Computed values

Compound & Space group & System & Functional & Remark & Result \\
\hline
tetragonal AgNaO4PTl & I-4, no. 82 & fixed KNaTlPO4 cell & hybrid DFT (HSE06) & - & computed minimum direct band gap 3.981 eV; orientationally averaged effective hole mass (harmonic average) 1.933 m_e \\
triclinic Cu2In2MgS5 & P1, no. 1 & - & HSEsol & - & computed band-gap energy 1.0 eV \\
tetragonal Mo4Ti3 & I4/mmm, no. 139 & - & EAM (force field) & - & compression modulus 186 GPa \\
rhombohedral AuIO2Sr2 & R-3m, no. 166 & - & SevenNet-l3i5 (machine-learned potential) & without LO-TO splitting & highest-frequency Γ mode without LO–TO splitting 524 cm⁻¹ \\
NbWPtCu & Pmm2 & - & RPA@r²SCAN & - & E_form -0.1 eV per atom \\
hexagonal NiO3Sr & P63mc, no. 186 & - & WC & - & m_e* 1.63 m_e \\
trigonal Al2LaLuO6 & P-3m1, no. 164 & at p = 10 GPa & PET-OMat-S (machine-learned potential) & - & volume per atom 12 Å^3/atom \\
rhombohedral Co2Cu3 & R-3m, no. 166 & - & DFT-PBEsol & - & minimum optical phonon frequency ω_min at the Γ point (imaginary modes negative) 74.30 cm⁻¹ \\